{"compound": "Gd₃CuO₆", "space_group": "P-1", "method": "r2SCAN", "largest atomic moment [μB]": 6.85, "magnetisation [T]": 0.00, "lead of parallel spins over the best other order [meV per magnetic atom]": -4}